First-principles data

1. smithsonite (ZnCO3) (space group R-3c): r2SCAN+SOC VB spin splitting 0.00 meV, spin-splitting coefficient αVB 0.00 eV Å, magnitude of the conduction-band spin splitting 0.00 meV, linear spin-splitting coefficient of the conduction band 0.00 eV Å
2. CsZnPO₄ (space group Pna2₁): r2SCAN+SOC VB spin splitting 0.00 meV, magnitude of the conduction-band spin splitting 0.00 meV
3. Tl₂GeF₄ (space group Fmm2): r2SCAN+SOC VB spin splitting 0.00 meV, magnitude of the conduction-band spin splitting 79 meV, linear spin-splitting coefficient of the conduction band 0.36 eV Å
4. CsSrGaS₃ (space group Cmcm): r2SCAN+SOC VB spin splitting 0.00 meV, spin-splitting coefficient αVB 0.00 eV Å, magnitude of the conduction-band spin splitting 0.00 meV, linear spin-splitting coefficient of the conduction band 0.00 eV Å
5. LaF₃ (space group P6₃/mmc): r2SCAN+SOC VB spin splitting 0.00 meV, spin-splitting coefficient αVB 0.00 eV Å, magnitude of the conduction-band spin splitting 0.00 meV, linear spin-splitting coefficient of the conduction band 0.00 eV Å
6. LiPO₂F₂ (space group C2/c): r2SCAN+SOC VB spin splitting 0.00 meV, spin-splitting coefficient αVB 0.00 eV Å, magnitude of the conduction-band spin splitting 0.00 meV, linear spin-splitting coefficient of the conduction band 0.00 eV Å
7. RbKNa₂Se₂ (space group P4mm): r2SCAN+SOC VB spin splitting 0.00 meV, magnitude of the conduction-band spin splitting 0.00 meV
8. LiTl₂InCl₆ (space group Fm3̄m): r2SCAN+SOC VB spin splitting 0.00 meV, spin-splitting coefficient αVB 0.00 eV Å, magnitude of the conduction-band spin splitting 0.00 meV, linear spin-splitting coefficient of the conduction band 0.00 eV Å
9. Ga₃SiCN₃ (space group Pm): r2SCAN+SOC VB spin splitting 0.00 meV, magnitude of the conduction-band spin splitting 0.00 meV
10. C7H13N3 (space group P-1): r2SCAN+SOC VB spin splitting 0.00 meV, spin-splitting coefficient αVB 0.00 eV Å, magnitude of the conduction-band spin splitting 0.00 meV, linear spin-splitting coefficient of the conduction band 0.00 eV Å
11. CsK₂AgCl₄ (space group Cmcm): r2SCAN+SOC VB spin splitting 0.00 meV, spin-splitting coefficient αVB 0.00 eV Å, magnitude of the conduction-band spin splitting 0.00 meV, linear spin-splitting coefficient of the conduction band 0.00 eV Å
12. Ca₂LuSbO₆ (space group R3̄): r2SCAN+SOC VB spin splitting 0.00 meV, spin-splitting coefficient αVB 0.00 eV Å, magnitude of the conduction-band spin splitting 0.00 meV, linear spin-splitting coefficient of the conduction band 0.00 eV Å
13. C₁₅H₁₁Br₂N₃Zn (space group C2/c): r2SCAN+SOC VB spin splitting 0.00 meV, spin-splitting coefficient αVB 0.00 eV Å, magnitude of the conduction-band spin splitting 0.00 meV, linear spin-splitting coefficient of the conduction band 0.00 eV Å
14. La₅AuSe₈ (space group I4̄): r2SCAN+SOC VB spin splitting 0.00 meV, spin-splitting coefficient αVB 0.05 eV Å, magnitude of the conduction-band spin splitting 0.00 meV
15. C₇H₁₀N₂O₆ (space group C2/c): r2SCAN+SOC VB spin splitting 0.00 meV, spin-splitting coefficient αVB 0.00 eV Å, magnitude of the conduction-band spin splitting 0.00 meV, linear spin-splitting coefficient of the conduction band 0.00 eV Å
16. Cs₃SbSe₃ (space group P2₁3): r2SCAN+SOC VB spin splitting 12 meV, spin-splitting coefficient αVB 0.15 eV Å, magnitude of the conduction-band spin splitting 28 meV
17. C₁₂H₁₀Cl₂HgN₄ (space group P1̄): r2SCAN+SOC VB spin splitting 0.00 meV, spin-splitting coefficient αVB 0.00 eV Å, magnitude of the conduction-band spin splitting 0.00 meV, linear spin-splitting coefficient of the conduction band 0.00 eV Å
18. BiF5 (space group C2/c): r2SCAN+SOC VB spin splitting 0.00 meV, spin-splitting coefficient αVB 0.00 eV Å, magnitude of the conduction-band spin splitting 0.00 meV, linear spin-splitting coefficient of the conduction band 0.00 eV Å
19. Cs₂K₄Zn₂O₅ (space group C2/m): r2SCAN+SOC VB spin splitting 0.00 meV, spin-splitting coefficient αVB 0.00 eV Å, magnitude of the conduction-band spin splitting 0.00 meV, linear spin-splitting coefficient of the conduction band 0.00 eV Å
20. Sr7NbSi2N9 (space group P21/m): r2SCAN+SOC VB spin splitting 0.00 meV, spin-splitting coefficient αVB 0.00 eV Å, magnitude of the conduction-band spin splitting 0.00 meV, linear spin-splitting coefficient of the conduction band 0.00 eV Å
21. NaZrO(PO₄) (space group C2/c): r2SCAN+SOC VB spin splitting 0.00 meV, spin-splitting coefficient αVB 0.00 eV Å, magnitude of the conduction-band spin splitting 0.00 meV, linear spin-splitting coefficient of the conduction band 0.00 eV Å
22. (NH4)2S (space group Fm-3m): r2SCAN+SOC VB spin splitting 0.00 meV, spin-splitting coefficient αVB 0.00 eV Å, magnitude of the conduction-band spin splitting 0.00 meV, linear spin-splitting coefficient of the conduction band 0.00 eV Å
23. BiO₂ (space group Pmc2₁): r2SCAN+SOC VB spin splitting 1 meV, magnitude of the conduction-band spin splitting 7 meV, linear spin-splitting coefficient of the conduction band 0.23 eV Å
24. RbAg₃GeS₄ (space group P2₁/m): r2SCAN+SOC VB spin splitting 0.00 meV, spin-splitting coefficient αVB 0.00 eV Å, magnitude of the conduction-band spin splitting 0.00 meV, linear spin-splitting coefficient of the conduction band 0.00 eV Å
25. SrLaGa3O7 (space group Cmm2): r2SCAN+SOC VB spin splitting 0.00 meV, magnitude of the conduction-band spin splitting 0.00 meV
26. Cu₂PtBr₆ (space group R3̄): r2SCAN+SOC VB spin splitting 0.00 meV, spin-splitting coefficient αVB 0.00 eV Å, magnitude of the conduction-band spin splitting 0.00 meV, linear spin-splitting coefficient of the conduction band 0.00 eV Å
27. SrIn₂P₂ (space group P2₁/m): r2SCAN+SOC VB spin splitting 0.00 meV, spin-splitting coefficient αVB 0.00 eV Å, magnitude of the conduction-band spin splitting 0.00 meV, linear spin-splitting coefficient of the conduction band 0.00 eV Å
28. FrCuCl₂ (space group Cmcm): r2SCAN+SOC VB spin splitting 0.00 meV, spin-splitting coefficient αVB 0.00 eV Å, magnitude of the conduction-band spin splitting 0.00 meV, linear spin-splitting coefficient of the conduction band 0.00 eV Å
29. Ba₂HfS₄ (space group I4/mmm): r2SCAN+SOC VB spin splitting 0.00 meV, spin-splitting coefficient αVB 0.00 eV Å, magnitude of the conduction-band spin splitting 0.00 meV, linear spin-splitting coefficient of the conduction band 0.00 eV Å
30. Tl2MoO4 (space group C2): r2SCAN+SOC VB spin splitting 0.00 meV, magnitude of the conduction-band spin splitting 100 meV
31. Na₄Ga₃Ge₃O₁₂I sodalite: r2SCAN+SOC VB spin splitting 0.00 meV, magnitude of the conduction-band spin splitting 0.00 meV
32. Cs3AuGe4 (space group Pmmn): r2SCAN+SOC VB spin splitting 0.00 meV, spin-splitting coefficient αVB 0.00 eV Å, magnitude of the conduction-band spin splitting 0.00 meV, linear spin-splitting coefficient of the conduction band 0.00 eV Å